DFT results

RPA+ on HSE06's orbitals predicts that migration of the N interstitial in polar orthorhombic hafnium(IV) oxide (charge state -3) (remark: r2SCAN's barrier changed by -0.35 eV from the smaller supercell to the larger, so it may not be converged in the cell's size; r2SCAN's value in the smaller cell, where this and the later corrections are taken, differs from the larger cell's by 0.34 eV; this method missed its lab check) has a migration energy along the [0 0 1] direction of 1.31 eV. r2SCAN meta-GGA gives a (110)-oriented surface of Sr<sub>3</sub>Zr<sub>2</sub>O<sub>7</sub> [I4/mmm, tetragonal] (terminated by half a plane of O, with Sr<sub>3</sub>Zr<sub>2</sub>O<sub>3</sub> beneath) a vertical relaxation of surface oxygen (negative towards the centre of the slab) of -0.55 angstrom. HSE06 hybrid DFT gives Ni on Bi's site in SrBi2O4 [C2/m] (site 4i at 0.42 0 0.73) a charge-state transition level (1+/0) referenced to the VBM of 0.58 eV, a charge-state transition level (1+/0) under the CBM of 3.20 eV, a charge-state transition level (0/1−) referenced to the VBM of 1.60 eV, a charge-state transition level (0/1−) under the CBM of 2.18 eV, a charge-state transition level (1−/2−) referenced to the VBM of 3.74 eV and a charge-state transition level (1−/2−) under the CBM of 0.04 eV. r2SCAN meta-GGA predicts that a (001)-oriented surface of ordered Sr<sub>0.8</sub>Ca<sub>0.2</sub>O [I4/m, tetragonal] (Sr<sub>4</sub>CaO<sub>5</sub>-terminated, with Sr<sub>4</sub>CaO<sub>5</sub> beneath) has a γ<sub>surf</sub> of 0.63 J m⁻².